Simulation summary

Q: What does r²SCAN+rVV10 give for C9H18ClN (P21, No. 4)?
A: The elastic constant (C46) is 2.0 GPa.

Task: estimate the DFT-r2SCAN result for YbMgGa4 (P-6m2, No. 187).
Answer: elastic constant (C11) 122 GPa, elastic constant (C12) 63.0 GPa, elastic constant (C13) 32.0 GPa, elastic constant (C33) 101 GPa and elastic constant (C44) 51.6 GPa

Q: What does DFT-r2SCAN give for Ti2Pd9Zn (P4/mmm)?
A: The elastic constant (C11) is 238 GPa, the elastic constant (C12) is 154 GPa, the elastic constant (C13) is 159 GPa, the elastic constant (C33) is 229 GPa, the elastic constant (C44) is 102 GPa and the elastic constant (C66) is 101 GPa.

Q: What does DFT-r2SCAN give for FeCuSb2 (P-3m1)?
A: The elastic constant (C11) is 125 GPa, the elastic constant (C12) is 68.0 GPa, the elastic constant (C13) is 53.1 GPa, the elastic constant (C33) is 146 GPa, the elastic constant (C44) is 37.1 GPa and the elastic constant (C14) is -4.9 GPa.

Task: estimate the DFT-r2SCAN result for Mg2CoRuP2 (Ibam, No. 72).
Answer: elastic constant (C44) 59.8 GPa, elastic constant (C55) 71.7 GPa and elastic constant (C66) 59.6 GPa

Task: estimate the DFT-r2SCAN result for Y4Pt3Cu (Pm, No. 6).
Answer: elastic constant (C11) 144 GPa, elastic constant (C12) 92.7 GPa, elastic constant (C13) 70.7 GPa, elastic constant (C22) 145 GPa, elastic constant (C23) 83.7 GPa and elastic constant (C33) 122 GPa

Task: estimate the DFT-r2SCAN result for CuAl2CrTi2S8 (Cm, No. 8).
Answer: elastic constant (C11) 158 GPa, elastic constant (C12) 62.0 GPa, elastic constant (C13) 60.7 GPa, elastic constant (C22) 159 GPa, elastic constant (C23) 59.2 GPa and elastic constant (C33) 182 GPa

Task: estimate the DFT-r2SCAN result for Sr2RhPtZn (Imm2).
Answer: elastic constant (C44) 23.3 GPa, elastic constant (C55) 42.6 GPa and elastic constant (C66) 26.4 GPa

Q: What does DFT-r2SCAN give for V3GeC (Cmcm, No. 63)?
A: The elastic constant (C44) is 71.9 GPa, the elastic constant (C55) is 134 GPa and the elastic constant (C66) is 166 GPa.

Task: estimate the DFT-r2SCAN result for V4GeC2As (P-6m2).
Answer: elastic constant (C11) 306 GPa, elastic constant (C12) 130 GPa, elastic constant (C13) 165 GPa, elastic constant (C33) 298 GPa and elastic constant (C44) 164 GPa

Q: What does r²SCAN+U+rVV10 give for ZnCr2F12 (P-1, No. 2)?
A: The elastic constant (C45) is -3.2 GPa, the elastic constant (C46) is -0.8 GPa and the elastic constant (C56) is 4.7 GPa.

Task: estimate the DFT-r2SCAN result for Mg2NbRh3 (P-3m1).
Answer: elastic constant (C11) 285 GPa, elastic constant (C12) 124 GPa, elastic constant (C13) 108 GPa, elastic constant (C33) 278 GPa, elastic constant (C44) 79.5 GPa and elastic constant (C14) 5.1 GPa